Computed values

Compound, Space group, Method, Result
Rb2CoF6, Fm-3m, r²SCAN+U, rms displacement along one axis at 298 K (Rb) 0.144 Å; rms displacement along one axis at 298 K (Co) 0.123 Å; rms displacement along one axis at 298 K (F) 0.155 Å
chalcopyrite BeSnP2, -, r2SCAN meta-GGA, rms displacement along one axis at 298 K (Be) 0.091 Å; rms displacement along one axis at 298 K (Sn) 0.080 Å; rms displacement along one axis at 298 K (P) 0.080 Å
monoclinic FeTa2S6, "Cm, #8", r²SCAN+rVV10, rms displacement along one axis at 298 K (Fe) 0.075 Å; rms displacement along one axis at 298 K (Ta) 0.076 Å; rms displacement along one axis at 298 K (S) 0.084 Å
tetragonal Ba4Bi2O, "I4mm, #107", r²SCAN+rVV10, rms displacement along one axis at 298 K (Ba) 0.120 Å; rms displacement along one axis at 298 K (Bi) 0.111 Å; rms displacement along one axis at 298 K (O) 0.121 Å
hexagonal LiBaAs, "P-6m2, #187", r²SCAN+rVV10, rms displacement along one axis at 298 K (Li) 0.126 Å; rms displacement along one axis at 298 K (Ba) 0.105 Å; rms displacement along one axis at 298 K (As) 0.104 Å
Ca2La3Sb3O14, R-3m, r2SCAN meta-GGA, rms displacement along one axis at 298 K (Ca) 0.094 Å; rms displacement along one axis at 298 K (La) 0.072 Å; rms displacement along one axis at 298 K (Sb) 0.053 Å; rms displacement along one axis at 298 K (O) 0.080 Å
ScCr6Ge6, Amm2, r2SCAN meta-GGA, rms displacement along one axis at 298 K (Sc) 0.086 Å; rms displacement along one axis at 298 K (Cr) 0.069 Å; rms displacement along one axis at 298 K (Ge) 0.077 Å
monoclinic Y2Cl3, "C2/m, #12", r²SCAN+rVV10, rms displacement along one axis at 298 K (Y) 0.093 Å; rms displacement along one axis at 298 K (Cl) 0.107 Å
monoclinic MnTa2S6, "C2/m, #12", r²SCAN+rVV10, rms displacement along one axis at 298 K (Mn) 0.098 Å; rms displacement along one axis at 298 K (Ta) 0.080 Å; rms displacement along one axis at 298 K (S) 0.090 Å
monoclinic Sr5CaO6, "C2/m, #12", r2SCAN meta-GGA, rms displacement along one axis at 298 K (Sr) 0.076 Å; rms displacement along one axis at 298 K (Ca) 0.082 Å; rms displacement along one axis at 298 K (O) 0.087 Å
rhombohedral La2ZnNiO6, "R-3, #148", r²SCAN+U, rms displacement along one axis at 298 K (La) 0.073 Å; rms displacement along one axis at 298 K (Zn) 0.067 Å; rms displacement along one axis at 298 K (Ni) 0.054 Å; rms displacement along one axis at 298 K (O) 0.091 Å
cubic BaLu2O4, "Fd-3m, #227", r2SCAN meta-GGA, rms displacement along one axis at 298 K (Ba) 0.084 Å; rms displacement along one axis at 298 K (Lu) 0.073 Å; rms displacement along one axis at 298 K (O) 0.087 Å
Ta3Cr3N, Fd-3m, r2SCAN meta-GGA, rms displacement along one axis at 298 K (Ta) 0.053 Å; rms displacement along one axis at 298 K (Cr) 0.059 Å; rms displacement along one axis at 298 K (N) 0.058 Å
trigonal CaMg5Sb4, "P-3m1, #164", r²SCAN+rVV10, rms displacement along one axis at 298 K (Ca) 0.113 Å; rms displacement along one axis at 298 K (Mg) 0.125 Å; rms displacement along one axis at 298 K (Sb) 0.106 Å
Ca2NbN3, Cmc21, r2SCAN meta-GGA, rms displacement along one axis at 298 K (Ca) 0.083 Å; rms displacement along one axis at 298 K (Nb) 0.069 Å; rms displacement along one axis at 298 K (N) 0.086 Å
tetragonal Nb5Si3, "I4/mcm, #140", r2SCAN meta-GGA, rms displacement along one axis at 298 K (Nb) 0.055 Å; rms displacement along one axis at 298 K (Si) 0.060 Å